crystal & space group & method & remark & result \\
\hline
AgLi$_{2}$As & #194 & PET-OMat-S (machine-learned potential) & - & elastic modulus C$_{44}$ 16.83 GPa; Voigt-Reuss-Hill Poisson ratio ν$_{VRH}$ 0.276; longitudinal acoustic velocity (polycrystalline average) 4.058 km/s; polycrystalline shear wave velocity 2.258 km/s; elastic Debye temperature θ$_{D}$ 289.5 K \\
ZnHg$_{6}$S$_{2}$Se$_{5}$ & #160 & PET-OMAD-S (machine-learned potential) & - & elastic modulus C$_{44}$ 13.03 GPa; Voigt-Reuss-Hill Poisson ratio ν$_{VRH}$ 0.372; longitudinal acoustic velocity (polycrystalline average) 3.092 km/s; polycrystalline shear wave velocity 1.397 km/s; elastic Debye temperature θ$_{D}$ 156.7 K \\
Al$_{7}$P$_{3}$As$_{3}$Sb & #160 & PBEsol & - & elastic modulus C$_{44}$ 34.43 GPa; Voigt-Reuss-Hill Poisson ratio ν$_{VRH}$ 0.272; empirically predicted hardness H$_{V}$ 6.008 GPa; longitudinal acoustic velocity (polycrystalline average) 6.208 km/s; polycrystalline shear wave velocity 3.474 km/s; elastic Debye temperature θ$_{D}$ 407.1 K \\
Al$_{3}$Ti$_{4}$ & #191 & EAM (force field) & doubtful: it relaxed to a cell whose proportions differ from the given one's by over 8% & elastic modulus C$_{44}$ 31.02 GPa; Voigt-Reuss-Hill Poisson ratio ν$_{VRH}$ 0.340; longitudinal acoustic velocity (polycrystalline average) 6.849 km/s; polycrystalline shear wave velocity 3.372 km/s; elastic Debye temperature θ$_{D}$ 440.4 K \\
Mg$_{2}$CuPd & #123 & PBEsol & - & elastic modulus C$_{44}$ 64.34 GPa; Voigt-Reuss-Hill Poisson ratio ν$_{VRH}$ 0.333; longitudinal acoustic velocity (polycrystalline average) 4.796 km/s; polycrystalline shear wave velocity 2.400 km/s; elastic Debye temperature θ$_{D}$ 322.6 K \\
CaLaAuGa & F-43m & vdW-DF-C09 & - & elastic modulus C$_{44}$ 36.30 GPa; Voigt-Reuss-Hill Poisson ratio ν$_{VRH}$ 0.323; longitudinal acoustic velocity (polycrystalline average) 3.583 km/s; polycrystalline shear wave velocity 1.834 km/s; elastic Debye temperature θ$_{D}$ 210.7 K \\
ordered Hf$_{1.5}$Zr$_{0.5}$InC & #156 & MACE-MPA-0 (machine-learned potential) & - & elastic modulus C$_{44}$ 81.34 GPa; Voigt-Reuss-Hill Poisson ratio ν$_{VRH}$ 0.243; longitudinal acoustic velocity (polycrystalline average) 4.886 km/s; polycrystalline shear wave velocity 2.846 km/s; elastic Debye temperature θ$_{D}$ 359.4 K \\
Au$_{2}$Pt$_{3}$ & #166 & EAM (force field) & - & elastic modulus C$_{44}$ 40.33 GPa; Voigt-Reuss-Hill Poisson ratio ν$_{VRH}$ 0.396; longitudinal acoustic velocity (polycrystalline average) 3.506 km/s; polycrystalline shear wave velocity 1.453 km/s; elastic Debye temperature θ$_{D}$ 191.5 K \\